First-principles data

## Sc/V co-substituted Pca2₁ HfO$_2$ (Sc on 9.38% of cation sites, V on 9.38% of cation sites), zero stress, single Hf$_{26}$Sc$_3$V$_3$O$_{64}$ SQS, single domain, axis 1 ∥ long axis, axis 3 ∥ P (fluorite reference)
r²SCAN results
remark: not checked against measurements; functionals disagree widely
piezoelectric constant e$_{33}$: -0.87 C/m²

## gaseous Pt(NH2)(acac), name: (acetylacetonato)(amido)platinum
binary-encounter-Bethe (BEB) theory on G0W0 levels//ωB97X-D3(BJ) results
remark: not checked against measurements
total ionisation cross section σ$_{ion}$ for 70 eV electrons: 26.8 Å²
total ionisation cross section σ$_{ion}$ for 100 eV electrons: 26.3 Å²
total ionisation cross section σ$_{ion}$ for 200 eV electrons: 21.3 Å²
total ionisation cross section σ$_{ion}$ for 500 eV electrons: 12.7 Å²
total ionisation cross section σ$_{ion}$ for 1000 eV electrons: 7.75 Å²